DFT results

RhPtGa2 (P21)
functional: r2SCAN meta-GGA
magnetic moment: 0.00 μB/atom

Y2Ni9Ga (Cmmm)
functional: r2SCAN meta-GGA
magnetic moment: 0.16 μB/atom

BaSrMn2As4 (Pmn21)
functional: r2SCAN meta-GGA
magnetic moment: 0.00 μB/atom

ScNbO3(TeO3) (P3)
functional: HSE06 hybrid DFT
magnetic moment: 0.00 μB/atom

Rb2VNCl5 (I4/mmm)
functional: r²SCAN+rVV10
magnetic moment: 0.00 μB/atom

CsK (Fm-3m)
functional: DFT (PBE)
magnetic moment: 0.00 μB/atom

LuIr3B2 (P6/mmm)
functional: DFT (PBE)
magnetic moment: 0.00 μB/atom

Li2ZnGeSe4 (Pc)
functional: HSEsol
magnetic moment: 0.00 μB/atom

Ni2NbSn (Fm-3m)
functional: DFT (PBE)
magnetic moment: 0.00 μB/atom

TmSbTe (P4/nmm)
functional: DFT (PBE)
remark: 4f moments left out
magnetic moment: 0.00 μB/atom

bismuth zinc titanate (Cm)
functional: HSE06+D3
magnetic moment: 0.00 μB/atom

Cs2CaH4 (I4/mmm)
functional: r2SCAN meta-GGA
magnetic moment: 0.00 μB/atom

Cs2PdSb2 (Cmcm)
functional: HSEsol
magnetic moment: 0.00 μB/atom

CaCr3O4 (Pm-3n)
functional: DFT (PBE)
magnetic moment: 0.00 μB/atom

CsSiBO4 (Pna21)
functional: r²SCAN0
magnetic moment: 0.00 μB/atom

Ba3Ca2Ti2O9 (R-3m)
functional: r2SCAN meta-GGA
magnetic moment: 0.00 μB/atom

CsLiCd3S4 (R3m)
functional: r2SCAN meta-GGA
magnetic moment: 0.00 μB/atom

BaMn2As2O (P4/mmm)
functional: r2SCAN meta-GGA
magnetic moment: 0.00 μB/atom

K2NiF4-type Sr2CoO4
functional: DFT (PBEsol)
remark: the magnetic order is undecided
magnetic moment: 0.29 μB/atom

B2 YbAu
functional: r2SCAN meta-GGA
magnetic moment: 0.00 μB/atom

NaCo2Se2 (P-3m1)
functional: r2SCAN meta-GGA
magnetic moment: 0.00 μB/atom

Li3BeZn2As3 (P3m1)
functional: r2SCAN meta-GGA
magnetic moment: 0.00 μB/atom

Rb3(SO4)F (P-43m)
functional: r2SCAN meta-GGA
magnetic moment: 0.00 μB/atom

cadmium carbonate (R3m)
functional: r2SCAN meta-GGA
magnetic moment: 0.00 μB/atom

NaLaBe4N4 (I422)
functional: r2SCAN meta-GGA
magnetic moment: 0.00 μB/atom

KVAs (P4/nmm)
functional: r²SCAN+rVV10
remark: the magnetic order is undecided
magnetic moment: 1.00 μB/atom

MgCo3O6 (C2/m)
functional: r²SCAN+U
magnetic moment: 0.00 μB/atom

YIrGa (Pnma)
functional: r2SCAN meta-GGA
magnetic moment: 0.00 μB/atom

Ca3Sc7Ge4Si4 (P1)
functional: DFT (PBE)
magnetic moment: 0.00 μB/atom

LiNbO3-type manganese titanate
functional: r²SCAN+rVV10
magnetic moment: 0.00 μB/atom

LuTaN3 (Pbam)
functional: r2SCAN meta-GGA
magnetic moment: 0.00 μB/atom

GeSi2O6 (I212121)
functional: DFT (PBE)
magnetic moment: 0.00 μB/atom